Computed values

Formula; Symmetry; Case; Functional; Remark; Result
Be-Zr co-doped wurtzite GaN with 16.7% Be and 16.7% Zr on the cation sites; -; zero stress, one Ga32Be8Zr8N48 special quasirandom structure (SQS); DFT-PBEsol; not checked against measurements; "lattice parameter a 3.208 Å; c lattice parameter 5.079 Å"
single gas-phase pair of neutral Pt and Hg atoms; -; pair energy minus the sum of the isolated-atom energies, lowest state found; scalar-relativistic ωB97M-V; not checked against measurements; "interatomic potential at 1 Å 361.8 eV; interatomic potential at 1.1 Å 232.3 eV"
GaSb; -; molybdenum substitutional on gallium (MoGa); r2SCAN+rVV10; -; "molybdenum Bader net charge at a total defect charge of +1 0.59 e; molybdenum Bader net charge at a total defect charge of 0 0.54 e"
ZrCo2Si2; I4/mmm; -; RPBE + Boltzmann transport; the same calculation in r2SCAN missed its lab check; "phonon-limited electrical resistivity along a at 295 K 19.4 micro-ohm cm; electrical resistivity due to phonon scattering at 295 K, current along c 8.12 micro-ohm cm; ρ_ph,avg at 295 K (average over directions) 13.3 micro-ohm cm"
cubic diamond (C); -; magnesium at an interstitial site (Mg_i), q = +2, without phonon-carrier scattering; r2SCAN + T-matrix and Boltzmann transport; this method missed its lab check on dopants that give free carriers; "k_L (300 K, defect conc. 1e17 cm⁻³) 2320 W/(m·K); 300 K lattice thermal conductivity at a defect density of 1E18 cm-3 2140 W/(m·K); lattice thermal conductivity κ_l (300 K, 1e19 defects/cm³) 1370 W/(m·K); lattice heat conductivity for 1 × 10²⁰ defects per cubic centimetre at 300 K 565 W/(m·K); κ_lat(300 K) at a defect concentration of 1×10²¹ cm⁻³ 217 W/(m·K)"
interstitial Ru atom in phosphosilicate glass with P/Si ratio 1/8; -; charge +3, Fermi level at the gap centre, ⟨lowest-energy site⟩ averaged over the simulation cells; DFT-r2SCAN; "not checked against measurements; the glass is a bond-switching model"; "solution energy relative to bulk Ru 8.83 eV; E_sol (ref. free Ru atom) 2.56 eV"
bare W(110); -; "Cl atom (in Cl4Mo; bonded to Mo, and to W of the surface; one of 2 alike) of the adsorbed product of the step MoCl5 → MoCl4* + Cl*, coverage 0.88 per nm²"; r2SCAN ΔSCF on r2SCAN+rVV10 geometries; "not checked against measurements; the product may have lower forms"; "Cl 2p3/2 XPS chemical shift referenced to Cl bonded to H in the free HCl molecule after addition of the adsorbate-free surface's work function -3.58 eV; Cl 2p3/2 initial-state shift vs. H-bound Cl in HCl(g), adsorbate-free surface work function added 0.53 eV; final-state contribution to the Cl 2p3/2 core-level shift relative to Cl bonded to H in gas-phase HCl, with the work function of the adsorbate-free surface added -4.11 eV"
low-density amorphous structure of InGaZnO4 at 4.75 grams per cubic centimetre; -; "O atom (bonded to 1 In, 1 Ga and 1 Zn; 3.09 Å from the defect) at interstitial H (charge -1; as a hydroxyl; nearest metals Zn at 2.4 Å, In at 2.7 Å, Ga at 3.0 Å, Zn at 3.4 Å and Zn at 4.0 Å)"; DFT-r2SCAN; "not checked against measurements; a learned potential made the glass; metals trap two of the electrons, and in HSE06 such forms are almost never as stable as charge +1; includes a lasting rearrangement of the glass; without the cell's charged background, about 0.2 eV higher per unit of positive charge; with the core hole its sign may differ"; "O 1s binding energy shift without final-state effects, relative to the O average in the defect-free film 0.14 eV; initial-state ΔBE(O 1s) vs. the same atom without the defect -0.12 eV"
I/NiSi(111) adlayer system with atomic I on the mixed Ni/Si termination; -; in-plane cell area 1.16 nm²; optB88-vdW//rev-vdW-DF2; not checked against measurements; "average formation energy per adsorbate at a coverage of 6.0 nm⁻², relative to gas-phase I2 -1.32 eV; average formation energy per adsorbate at a coverage of 6.9 nm⁻², relative to gas-phase I2 -1.20 eV; average formation energy per adsorbate at a coverage of 7.8 nm⁻², relative to gas-phase I2 -1.09 eV"
unsupported c-HfO2(111) film (P-43m, 5 cation layers); -; 2 O replaced by NH on each surface per 44 Å² cell; PBEsol on r2SCAN+rVV10 geometries; not checked against measurements; bulk energy of the parent phase with respect to monoclinic P21/c bulk 155.8 meV per cation
methylated amorphous SiO2 with 2.8 × 10¹⁴ Si-CH3/cm² and 1.4 × 10¹⁴ OH/cm² (SiOCH model); -; inhibitor layer of butyltrihydroxysilane (bound by Si(nBu)(OH)3 → SiC4H11O3* + H*, opening a bond of the surface), A = 1.45 nm² per cell; optB88-vdW//r2SCAN+rVV10; "r2SCAN+rVV10 missed its lab check on layers' densities and losses; one patch of a glass that a learned potential made; the slab may have a lower form"; "incremental reaction energy per molecule from 0 to 0.7 molecules per nm² -1.84 eV; incremental reaction energy per molecule from 0.7 to 1.4 molecules per nm² -1.96 eV; incremental reaction energy per molecule from 1.4 to 2.1 molecules per nm² -1.81 eV; incremental reaction energy per molecule from 2.1 to 2.8 molecules per nm² -1.76 eV"
organosilica glass (SiCOH) with Si:CH3 = 3:2 (model composition Si27C18O45H54); -; one H2O molecule; transition-state theory on r2SCAN+rVV10; "not checked against measurements; the glass is a bond-switching model; uncertain by an order of magnitude or more; a real film may be far more permeable; in some cells a lower path may be missing, or the top is approximate, as no saddle converged"; "log10 permeability in mol/(m s Pa) at 200 °C (dilute-gas limit, median of 5 cells) -13.8; log10 permeability in mol/(m s Pa) at 400 °C (dilute-gas limit, median of 5 cells) -14.0"
monoclinic (P21/c) Hf0.5Zr0.5O2 with Ta on 6.25% of the cation sites and N on 3.12% of the anion sites; -; stress-free, one quasi-random Hf15Zr15Ta2O62N2 cell; HSE06 on r2SCAN+rVV10 geometries; not checked against measurements; theoretical E_g (counting any defect levels) 4.85 eV
Ir(111) slab with a p(2×2) array of O adatoms in threefold fcc positions (¼ monolayer); -; "C atom (bonded to 3 H and C; one of 3 alike) of intact adsorbed GaEt3, surface coverage 0.98 nm⁻²"; PBEsol ΔSCF on r2SCAN+rVV10 geometries; "not checked against measurements; at best metastable, as a reacted form is lower"; C 1s XPS chemical shift from C bound to 3 H and one C in gas-phase Ga(C2H5)3, with the work function of the surface before adsorption added -1.23 eV
perovskite phase of CaHfO3; -; (001) film, +1% epitaxial strain, P21/m structure, pseudocubic cell with a ≤ b; r2SCAN+rVV10; "this method missed its lab check; r2SCAN+rVV10 missed a lab check of how strain shifts anatase's soft mode"; "frequency of the a-polarised soft phonon 114 cm⁻¹; soft phonon frequency for polarization along b 85 cm⁻¹; soft-mode frequency ω_s in the c direction 185 cm⁻¹; relative contribution of the soft mode to the lattice dielectric constant along a 0.10; relative contribution of the soft mode to the lattice dielectric constant along b 0.10; proportion of the ionic dielectric response along c arising from the soft phonon 0.17"
a-InZnO (In:Zn = 1:3); -; Zn atom (bonded to 4 O at 1.91 to 2.06 Å) (the lower in coupling of 2 such), sample 4, generated by quenching, no defect introduced; r2SCAN with semicore states; "such values missed their lab check; a learned potential made the glass"; QCC C_Q for Zn-67 -16.6 MHz
amorphous In-Ga-Zn oxide (In:Ga:Zn = 2:1:1); -; "O atom (neighbours Ga at 1.86 Å (which has 4 O), In at 2.18 Å (4 O), In at 2.19 Å (5 O), Zn at 2.22 Å (4 O); 2.68 Å from the defect) at an O vacancy holding one H (charge +1; as H on metal; the missing O was bonded to 2 Ga and 1 Zn; nearest metals Ga at 1.8 Å, Zn at 1.9 Å, Ga at 2.6 Å, Ga at 2.7 Å and Ga at 3.7 Å)"; DFT-r2SCAN; "not checked against measurements; a learned potential made the glass; without the cell's charged background, about 0.2 eV higher per unit of positive charge; with the core hole its sign may differ"; "O 1s binding energy shift without final-state effects, relative to the O average in the defect-free film 0.78 eV; initial-state ΔBE(O 1s) vs. the same atom without the defect 0.52 eV"
Se at the Σ5 (210)[001] symmetric tilt grain boundary in fcc Cu; -; one solute atom per 0.86 nm²; RPBE; only its sign in r2SCAN was checked against measurements; solute-induced change in the work of separation per solute atom in the Rice-Wang model, lowest-energy site on either fracture surface (negative = embrittling) -1.60 eV
aqueous cleavage of the Si-O bond of Si(OSiH3)F2-OSiH3 (a cluster model of SiO2) by water (helped by acetic acid); -; 3 extra explicit H2O, [etchant] = 1 M, associative pathway; ωB97M-V/SMD//B3LYP-D4; this method missed its lab check; "third-intermediate (adduct) electronic energy relative to the reactants at infinite separation -29.7 kJ mol⁻¹; ΔE_elec of TS4 (Si–O cleavage) vs. separated reactants -23.4 kJ mol⁻¹; relative electronic energy of the product complex (separated reactants set to zero) -32.0 kJ mol⁻¹"
CH3C(CH2)C(CH2)(CH3)O on Ru(0001); -; -; r2SCAN+rVV10//rev-vdW-DF2; the same calculation in rev-vdW-DF2 missed its lab check; formation energy referenced to gas-phase CH4, H2O and H2 4.30 eV
Si(111), with one F on each top Si atom; -; "etch step (*Si)2SiF2 + H2O(g) → (*Si)SiF2(OH) + *SiH (H2O breaking the Si-Si back bond; once the site has reacted with 1 F2), 1.15 nm² cell"; HSE06-D3(BJ)//r2SCAN+rVV10; "an adsorbed atom starts beneath the surface; its k-points omit Γ, so the gap may be too wide"; "theoretical thin-slab energy gap before the reaction step, taking surface states into account 1.90 eV; energy of the highest occupied state of the initial slab, referenced to vacuum -7.34 eV; slab conduction band minimum (CBM) including surface states, relative to vacuum, before reaction -5.44 eV"
Al(CH3CH(CH2)CH3)Cl2 adsorbed on Al/Ir-terminated IrAl(110); -; -; rev-vdW-DF2; -; longest aluminum-chlorine bond length in the adsorbate 2.34 Å
CoSi2; -; densely packed, square-faceted A step on the (111) facet, fluorite structure, unreconstructed, terraces terminated by a complete Si-Co-Si trilayer, single-layer step, from vicinal (335) with terrace width 11.9 Å, third most stable edge termination in PBEsol at mid-range chemical potentials, lowest-coordinated atom 4-fold Co, Si deficit of 1 per period relative to bulk plus terraces; r2SCAN+rVV10 on rescaled PBEsol geometries; this method missed its lab check; "ledge energy per edge period with μ at the mean of its pure-element bounds 1548 meV; step energy per unit length at chemical potentials midway between the pure-element limits 412.6 meV/Å; formation energy per step period at the chemical potential of elemental cobalt 1224 meV; formation energy per step period at the chemical potential of elemental silicon 1872 meV"
unmodified ZrO2(-111) in the monoclinic phase; -; ordered monolayer of the phosphonic acid C8H19O3P (R-PO(OH)2 → RPO3H* + H*, R = octyl, H* on a surface anion), surface density 4.51 molecules per nm², 2 in each cell; r2SCAN+rVV10 on rev-vdW-DF2 geometries; "this kind of calculation missed its lab check; such changes were mostly too negative; a proton has passed between the heads, so the equation gives their average form"; ΔΦ (vacuum level shift, no band bending) -1.12 eV